DFT results

HSE06 gives Ca2N2H in C2/c an energy of formation of -0.53 eV per atom.

r2SCAN gives Na2MgZrSe4 in P2/m (+1% biaxial strain in the (010) plane) (remark: doubtful) a static permittivity of 29.3.

r2SCAN gives Cu2SiO4 in I-42d (+1.6% biaxial strain in the (001) plane, other dimensions held) (remark: doubtful: two programs disagree under PBEsol) a net moment of 0.29 μB per atom.

LDA gives Si3GeN4O2 in P1 a computed band gap of 4.15 eV.

r2SCAN gives rhombohedral Co1 Hf1 Ni1 Si3 in R3m a lattice constant a of 3.864 Å, a lattice constant c of 20.09 Å, a density of 7.296 g/cm³, a mean distance to the nearest neighbour of 2.345 Å, a shortest distance from Co to its first shell of neighbours of 2.333 Å and a longest distance from Co to its first shell of neighbours of 2.554 Å.

PBEsol predicts that SrRhAl6 in P4/mmm has a bulk modulus of 80 GPa.

optB86b-vdW predicts that monoclinic As1 S3 Zn1 in C2/m has a mean electron mass of 0.23 electron masses.

PBEsol0 predicts that monoclinic Mg1 O6 Sr5 in C2/m has a computed band gap of 5.54 eV.

PBEsol gives BaZnCdO3 in Imm2 a highest zone-centre vibration of the computed cell of 542.8 cm⁻¹ and an energy of mixing from BaZn2O3 and BaCd2O3 in the Immm structure of 22.33 meV/atom.

r2SCAN predicts that monoclinic Si3 Sr2 Zn1 in Cm has an energy of formation of -0.34 eV per atom.

BLYP predicts that L12 CrPd3 in Pm-3m (+6.75% shear strain between [110] and [001]) (remark: not the ground state) has a density of states within about 0.2 eV of the Fermi level of 1.560 states/eV per atom, a mean Fermi velocity of 2.392 10⁵ m/s, a spin polarisation near the Fermi level of 50.26 %, a largest spin moment on one atom of 3.121 μB, an energy relative to the unstrained cell of 14.37 meV/atom and a shear stress of 4.301 GPa.

PET-MAD-S 1.6 (machine-learned potential) gives rhombohedral B1 Ga3 P4 in R3m (remark: without LO-TO splitting) a top optical phonon of 718 cm⁻¹.